| compound | space group | method | result |
|---|---|---|---|
| Ba2CoSbO6 | I4/mmm, No. 139 | r2SCAN+U | per-axis rms displacement of Ba atoms from equilibrium at 298 K 0.072 Å; per-axis rms displacement of Co atoms from equilibrium at 298 K 0.073 Å; per-axis rms displacement of Sb atoms from equilibrium at 298 K 0.052 Å; per-axis rms displacement of O atoms from equilibrium at 298 K 0.083 Å |
| potassium neodymium double tungstate | C2/m, No. 12 | r²SCAN | per-axis rms displacement of K atoms from equilibrium at 298 K 0.119 Å; per-axis rms displacement of Nd atoms from equilibrium at 298 K 0.071 Å; per-axis rms displacement of W atoms from equilibrium at 298 K 0.066 Å; per-axis rms displacement of O atoms from equilibrium at 298 K 0.091 Å |
| barium aluminum sulfide | Cccm, No. 66 | r2SCAN+rVV10 | per-axis rms displacement of Ba atoms from equilibrium at 298 K 0.113 Å; per-axis rms displacement of Al atoms from equilibrium at 298 K 0.101 Å; per-axis rms displacement of S atoms from equilibrium at 298 K 0.106 Å |
| Y2Si2O7 | Pnma | r²SCAN | per-axis rms displacement of Y atoms from equilibrium at 298 K 0.067 Å; per-axis rms displacement of Si atoms from equilibrium at 298 K 0.063 Å; per-axis rms displacement of O atoms from equilibrium at 298 K 0.084 Å |
| NaNbSeS | P6_3mc, No. 186 | r²SCAN | per-axis rms displacement of Na atoms from equilibrium at 298 K 0.112 Å; per-axis rms displacement of Nb atoms from equilibrium at 298 K 0.066 Å; per-axis rms displacement of Se atoms from equilibrium at 298 K 0.074 Å; per-axis rms displacement of S atoms from equilibrium at 298 K 0.076 Å |
| SrLa3V4O16 | P-4m2 | r²SCAN | per-axis rms displacement of Sr atoms from equilibrium at 298 K 0.090 Å; per-axis rms displacement of La atoms from equilibrium at 298 K 0.083 Å; per-axis rms displacement of V atoms from equilibrium at 298 K 0.082 Å; per-axis rms displacement of O atoms from equilibrium at 298 K 0.112 Å |
| Mg2VO3 | Immm, No. 71 | r2SCAN+U | per-axis rms displacement of Mg atoms from equilibrium at 298 K 0.064 Å; per-axis rms displacement of V atoms from equilibrium at 298 K 0.055 Å; per-axis rms displacement of O atoms from equilibrium at 298 K 0.064 Å |
| NdNi2Ge2 | I4/mmm | r²SCAN | per-axis rms displacement of Nd atoms from equilibrium at 298 K 0.076 Å; per-axis rms displacement of Ni atoms from equilibrium at 298 K 0.101 Å; per-axis rms displacement of Ge atoms from equilibrium at 298 K 0.087 Å |
| BaAlGeH | P3m1, No. 156 | r²SCAN | per-axis rms displacement of Ba atoms from equilibrium at 298 K 0.094 Å; per-axis rms displacement of Al atoms from equilibrium at 298 K 0.089 Å; per-axis rms displacement of Ge atoms from equilibrium at 298 K 0.093 Å; per-axis rms displacement of H atoms from equilibrium at 298 K 0.150 Å |
| GeO | Pca21 | r2SCAN+rVV10 | per-axis rms displacement of Ge atoms from equilibrium at 298 K 0.104 Å; per-axis rms displacement of O atoms from equilibrium at 298 K 0.111 Å |
| Tl2ZrS3 | P21/m | r2SCAN+rVV10 | per-axis rms displacement of Tl atoms from equilibrium at 298 K 0.155 Å; per-axis rms displacement of Zr atoms from equilibrium at 298 K 0.099 Å; per-axis rms displacement of S atoms from equilibrium at 298 K 0.108 Å |
| tetragonal titanium dodecaberyllide | - | r²SCAN | per-axis rms displacement of Ti atoms from equilibrium at 298 K 0.056 Å; per-axis rms displacement of Be atoms from equilibrium at 298 K 0.075 Å |
| Ni8Ir | I4/mmm | r²SCAN | per-axis rms displacement of Ni atoms from equilibrium at 298 K 0.065 Å; per-axis rms displacement of Ir atoms from equilibrium at 298 K 0.056 Å |
| Ta5W3 | P4/mmm, No. 123 | r²SCAN | per-axis rms displacement of Ta atoms from equilibrium at 298 K 0.059 Å; per-axis rms displacement of W atoms from equilibrium at 298 K 0.057 Å |
| chalcopyrite AIS | I-42d, No. 122 | r²SCAN | per-axis rms displacement of Ag atoms from equilibrium at 298 K 0.186 Å; per-axis rms displacement of In atoms from equilibrium at 298 K 0.122 Å; per-axis rms displacement of S atoms from equilibrium at 298 K 0.129 Å |
| Ca6ZrS8 | Fm-3m | r²SCAN | per-axis rms displacement of Ca atoms from equilibrium at 298 K 0.092 Å; per-axis rms displacement of Zr atoms from equilibrium at 298 K 0.084 Å; per-axis rms displacement of S atoms from equilibrium at 298 K 0.087 Å |
| Ba2PdZrO6 | Fm-3m, No. 225 | r²SCAN | per-axis rms displacement of Ba atoms from equilibrium at 298 K 0.073 Å; per-axis rms displacement of Pd atoms from equilibrium at 298 K 0.046 Å; per-axis rms displacement of Zr atoms from equilibrium at 298 K 0.055 Å; per-axis rms displacement of O atoms from equilibrium at 298 K 0.081 Å |
| Zr2Fe | I4/mcm, No. 140 | r²SCAN | per-axis rms displacement of Zr atoms from equilibrium at 298 K 0.097 Å; per-axis rms displacement of Fe atoms from equilibrium at 298 K 0.102 Å |
| BaErAgSe3 | Cmcm, No. 63 | r2SCAN+rVV10 | per-axis rms displacement of Ag atoms from equilibrium at 298 K 0.121 Å; per-axis rms displacement of Ba atoms from equilibrium at 298 K 0.111 Å; per-axis rms displacement of Er atoms from equilibrium at 298 K 0.092 Å; per-axis rms displacement of Se atoms from equilibrium at 298 K 0.097 Å |
| YCo2Si2 | I4/mmm | r²SCAN | per-axis rms displacement of Y atoms from equilibrium at 298 K 0.065 Å; per-axis rms displacement of Co atoms from equilibrium at 298 K 0.059 Å; per-axis rms displacement of Si atoms from equilibrium at 298 K 0.063 Å |
| BaCo(SO4)2 | P-1 | r2SCAN+U | per-axis rms displacement of Ba atoms from equilibrium at 298 K 0.121 Å; per-axis rms displacement of Co atoms from equilibrium at 298 K 0.099 Å; per-axis rms displacement of S atoms from equilibrium at 298 K 0.093 Å; per-axis rms displacement of O atoms from equilibrium at 298 K 0.127 Å |
| CsFeI3 | C2/c | r2SCAN+U+rVV10 | per-axis rms displacement of Cs atoms from equilibrium at 298 K 0.200 Å; per-axis rms displacement of Fe atoms from equilibrium at 298 K 0.153 Å; per-axis rms displacement of I atoms from equilibrium at 298 K 0.161 Å |
| Ti3InO | Cmcm, No. 63 | r²SCAN | per-axis rms displacement of Ti atoms from equilibrium at 298 K 0.070 Å; per-axis rms displacement of In atoms from equilibrium at 298 K 0.073 Å; per-axis rms displacement of O atoms from equilibrium at 298 K 0.074 Å |
| α-lithium ferrophosphate | - | r2SCAN+U | per-axis rms displacement of Li atoms from equilibrium at 298 K 0.131 Å; per-axis rms displacement of Fe atoms from equilibrium at 298 K 0.076 Å; per-axis rms displacement of P atoms from equilibrium at 298 K 0.067 Å; per-axis rms displacement of O atoms from equilibrium at 298 K 0.087 Å |
| La2HfO5 | C2/c, No. 15 | r²SCAN | per-axis rms displacement of La atoms from equilibrium at 298 K 0.074 Å; per-axis rms displacement of Hf atoms from equilibrium at 298 K 0.061 Å; per-axis rms displacement of O atoms from equilibrium at 298 K 0.089 Å |
| Zr6Co16Ge7 | Fm-3m | r²SCAN | per-axis rms displacement of Zr atoms from equilibrium at 298 K 0.065 Å; per-axis rms displacement of Co atoms from equilibrium at 298 K 0.064 Å; per-axis rms displacement of Ge atoms from equilibrium at 298 K 0.064 Å |
| Ti6CO2 | P-31m | r²SCAN | per-axis rms displacement of Ti atoms from equilibrium at 298 K 0.067 Å; per-axis rms displacement of C atoms from equilibrium at 298 K 0.073 Å; per-axis rms displacement of O atoms from equilibrium at 298 K 0.070 Å |
| scheelite calcium chromate(VI) | - | r²SCAN | per-axis rms displacement of Ca atoms from equilibrium at 298 K 0.091 Å; per-axis rms displacement of Cr atoms from equilibrium at 298 K 0.076 Å; per-axis rms displacement of O atoms from equilibrium at 298 K 0.100 Å |
| TlPt2Se3 | P-3m1, No. 164 | r²SCAN | per-axis rms displacement of Tl atoms from equilibrium at 298 K 0.138 Å; per-axis rms displacement of Pt atoms from equilibrium at 298 K 0.102 Å; per-axis rms displacement of Se atoms from equilibrium at 298 K 0.108 Å |
| K7Fe5S10 | C2/c, No. 15 | r2SCAN+rVV10 | per-axis rms displacement of K atoms from equilibrium at 298 K 0.154 Å; per-axis rms displacement of Fe atoms from equilibrium at 298 K 0.113 Å; per-axis rms displacement of S atoms from equilibrium at 298 K 0.130 Å |
| beta-chromium(III) arsenate | - | r2SCAN+U | per-axis rms displacement of Cr atoms from equilibrium at 298 K 0.061 Å; per-axis rms displacement of As atoms from equilibrium at 298 K 0.060 Å; per-axis rms displacement of O atoms from equilibrium at 298 K 0.078 Å |
| alpha-stannous oxide | P4/nmm, No. 129 | r2SCAN+rVV10 | per-axis rms displacement of Sn atoms from equilibrium at 298 K 0.102 Å; per-axis rms displacement of O atoms from equilibrium at 298 K 0.111 Å |